Computed values

Formula; Space group; Theory; Remark; Enthalpy of formation [eV atom⁻¹]
LaAuSi₂; R-3m; vdW-DF3-opt1; doubtful: it includes the strain energy of another functional's geometry; -0.53